Calculated properties

According to DFT-PBE, monoclinic RuCoNi2 [Cc] has a formation energy of 0.1 eV per atom. According to DFT (LDA), trigonal ordered In0.25Ga0.75Se [P3m1] has a formation energy of -0.5 eV per atom. At the DFT-r2SCAN level, rhombohedral Al5P3AsSb [R3m] shows a formation energy of -0.6 eV per atom. According to vdW-DF-cx, Ca2ZnGe [Fmmm] (remark: doubtful: it includes the strain energy of another functional's geometry) has a formation energy of -0.5 eV per atom.